Simulation summary

We ran DFT (LDA) on Ga4TeSe3 [P3m1] and found that its CBM effective mass is 0.09 mₑ. When ScGaO3 [P63/mmc] is calculated with RPBE, the CBM effective mass is 0.38 mₑ. When BSc2N3 [P3m1] is calculated with DFT-PBEsol, the CBM effective mass is 1.14 mₑ. When ordered GaP0.5As0.5 [Pm] is calculated with GLLB-SC (remark: doubtful), the CBM effective mass is 0.19 mₑ. When ordered W0.5Mo0.5O3 [P21/m] (-3% uniaxial strain along [001], other dimensions held) is calculated with rev-vdW-DF2, the CBM effective mass is 0.52 mₑ. We ran DFT (LDA) on ordered MoSe1.5Te0.5 [P-3m1] (remark: doubtful: the gap is so narrow that the bands may be inverted) and found that its CBM effective mass is 0.62 mₑ. When ScGe2SbTe5 [P3m1] is calculated with DFT (LDA) (remark: doubtful: the gap is so narrow that the bands may be inverted), the CBM effective mass is 0.45 mₑ. We ran SCAN on SnSi6Ge7 [R3] (+1.6% biaxial strain in the (0001) plane) and found that its CBM effective mass is 0.14 mₑ. When CsHSO4 [P21/c] (-0.8% uniaxial strain along [100]) is calculated with DFT (LDA), the CBM effective mass is 0.51 mₑ. We ran DFT-PBE on ScInAl2O6 [R3] (-1.5% uniaxial strain along [0001]) and found that its CBM effective mass is 0.41 mₑ. When Mg4Se3Te [Cm] is calculated with DFT-PBE, the CBM effective mass is 0.19 mₑ. We ran DFT-PBEsol on InGa6AlN8 [Cm] (-3% uniaxial strain along [100]) and found that its CBM effective mass is 0.17 mₑ. We ran optB86b-vdW on ordered PbTi0.5Hf0.5O3 [Amm2] (remark: doubtful) and found that its CBM effective mass is 1.08 mₑ. When AsI3 [R-3] (+0.8% uniaxial strain along [1-100]) is calculated with PBEsol+D3(BJ), the CBM effective mass is 0.71 mₑ. When Sc2LuAlO6 [P-6m2] (-3% uniaxial strain along [0001]) is calculated with DFT-PBEsol, the CBM effective mass is 0.62 mₑ. We ran DFT (LDA) on Sc2GaAl3N6 [Cm] (+2% uniaxial strain along [001]) and found that its CBM effective mass is 0.29 mₑ.